{"formula": "Mg5NbO6", "sg": "C2/m", "xc": "SevenNet-l3i5 (machine-learned potential)", "volume [Å³ per atom]": 10.1}
{"formula": "Ga₃Y₄Mg", "sg": "#123", "xc": "PBEsol", "elastic constant C33 [GPa]": 84.74, "elastic constant C44 [GPa]": 58.63, "Poisson's ratio (Hill average)": 0.267, "longitudinal speed of sound in a polycrystal [km/s]": 4.552, "transverse speed of sound in a polycrystal [km/s]": 2.568, "elastic Debye temperature [K]": 300.3}
{"formula": "ordered YAs₀.₂₅Sb₀.₇₅", "sg": "#65", "xc": "r2SCAN", "lattice constant a [Å]": 8.666, "lattice constant b [Å]": 12.23, "lattice constant c [Å]": 4.314, "density [g/cm³]": 5.778, "mean distance to the nearest neighbour [Å]": 3.023, "mean distance from Sb to its 6 nearest neighbours [Å]": 3.082}
{"formula": "K₃H₂F", "sg": "#71", "case": "at 1.5 GPa", "xc": "SG4", "volume [Å³ per atom]": 19.6}
{"formula": "Mn4Zn3GaGe4", "sg": "Amm2", "xc": "r2SCAN", "lowest optical phonon at the zone centre (negative if imaginary) [cm⁻¹]": 93.75}
{"formula": "SnHgAg₂S₂Se₂", "sg": "#42", "case": "+1.2% biaxial strain in the (001) plane", "xc": "rVV10", "volume [Å³ per atom]": 27.7}
{"formula": "ZnCsP", "sg": "#194", "xc": "LAK", "hole mass (harmonic mean over directions) [m_e]": 0.254}
{"formula": "Co2PtNiAlSi", "sg": "I212121", "case": "-0.5% biaxial strain in the (100) plane", "xc": "PET-OMAD-S (machine-learned potential)", "lowest optical phonon at the zone centre (negative if imaginary) [cm⁻¹]": 84.67}